monoclinic Ba₄SeS₃I₄ (space group C2, #5) by r2SCAN => enthalpy of formation -1.94 eV atom⁻¹
KBiF4 (space group I41/amd) by r2SCAN => enthalpy of formation -2.76 eV atom⁻¹
orthorhombic GaSr₂Si₃ (space group Pmm2, #25) by r2SCAN => enthalpy of formation -0.46 eV atom⁻¹
trigonal ZnPt₂Mg₃Si₂ (space group P3m1, #156) by r2SCAN => enthalpy of formation -0.61 eV atom⁻¹
chalcopyrite SnZnAs₂ (space group I4̄2d, #122) by mBEEF => enthalpy of formation -0.23 eV atom⁻¹ [observed: formation enthalpy -58.6 kJ/mol]
monoclinic Rb₂H₂Te (space group C2/c, #15) by PBEsol => enthalpy of formation -0.60 eV atom⁻¹
tetragonal ZnAgAu₂ (space group P4/mmm, #123) by PET-MAD-S 1.6 (machine-learned potential) => enthalpy of formation -0.15 eV atom⁻¹
ZrSn2S2Se4 (space group P3m1) by r²SCAN+rVV10 => enthalpy of formation -0.87 eV atom⁻¹
cubic Sn₇InNi₄ (space group P4̄3m, #215) by MACE-MPA-0 (machine-learned potential) => enthalpy of formation -0.18 eV atom⁻¹
rhombohedral Pt₂RbSe₃ (space group R3̄m, #166) by SCAN (remark: doubtful: it includes the strain energy of another functional's geometry) => enthalpy of formation -0.78 eV atom⁻¹
tetragonal Rh₃Hf₂Y (space group P4/mmm, #123) by HSE06 (remark: doubtful: it includes the strain energy of another functional's geometry) => enthalpy of formation -1.06 eV atom⁻¹
trigonal AlGa₂Ni₃ (space group P3̄m1, #164) by r2SCAN => enthalpy of formation -0.47 eV atom⁻¹